First-principles data

Formula; Symmetry; Case; Method; Remark; Result
Ge4Sb2BrI; Cm; -; PET-MAD-S 1.6 (machine-learned potential); without LO-TO splitting; top optical phonon 171 cm-1
As4 K4 Ni1 Pd1; C2/m, no. 12; -; SCAN; -; calculated smallest direct gap 0.535 eV
Y2PdCdSn4; P4/mmm; -; DFT (PBEsol); -; density of states within about 0.2 eV of the Fermi level 0.456 states/eV per atom
cubic Laves phase HfV2; -; -; DFT (r2SCAN); -; energy of formation 0.06 eV/atom
Mo3 Re1 S8; P-6m2, no. 187; +2% strain applied along the [11-20] axis; DFT (LDA); -; density of states within about 0.4 eV of the Fermi level 0.264 states/eV per atom
Mo1 Se2 Te2 W1; P-6m2, no. 187; -; rev-vdW-DF2; -; volume 22.9 Å³/atom
Mo1 Si4 W1; P2, no. 3; -1% (001) biaxial strain; DFT (PBEsol); -; volume 13.1 Å³/atom
InAl3O6; R-3; on the lattice of GaAl3O6; SevenNet-l3i5 (machine-learned potential); -; bulk modulus 233 GPa